Simulation summary

With r²SCAN, we obtain for La2SbSe [R-3m] a net spin moment of 0.00 μB per atom.
With r²SCAN, we obtain for the (001) surface of Na2MgIn7 [P-4m2] a surface energy γ of 0.62 J/m2.